Simulation summary

r2SCAN+rVV10 predicts that substitutional N at one S site next to a vacant S site in the same S plane of freestanding single-layer 2H-WS2 (remark: a lower bound, as the guest's own compounds aren't counted; not checked against measurements) has a ΔEf, neutral charge state, W-rich, N supplied by N2 gas of 2.17 eV and a ΔEf, neutral charge state, S-rich, N supplied by N2 gas of 4.72 eV.

HSE06 hybrid DFT predicts that substitutional V at the W site in freestanding monolayer 2H-WSe2 under 4% biaxial tensile strain (remark: a hybrid suits the metal reservoir poorly; a lower bound, as the guest's own compounds aren't counted; not checked against measurements) has a neutral defect formation energy (W-rich, V from bcc V) of -0.45 eV and a neutral defect formation energy (Se-rich, V from bcc V) of -2.26 eV.